DFT results

Calculations on Hf(NO3)4 adsorbed on a full inhibitor layer of (dimethylamino)trimethylsilane (bound by SiMe3(NMe2) + H* → SiC3H9* + C2H7N; 2.8 per nm²) on amorphous SiO2 surface with an OH density of 4.1 nm⁻² (simulation cell cross-section 1.45 nm²) with transition-state theory on ωB97M-V//r2SCAN+rVV10 (remark: not checked against measurements; one patch of a glass that a learned potential made; the slab has a lower form; with estimated vibrations) yield an Arrhenius activation energy E_a,des for desorption of the intact molecule, T = 250 °C of 0.68 eV, a log10 of the molecular desorption rate constant in s⁻¹ at 150 °C of 9.6, a log10 of the molecular desorption rate constant in s⁻¹ at 250 °C of 11.1 and a log10 of the molecular desorption rate constant in s⁻¹ at 350 °C of 12.2.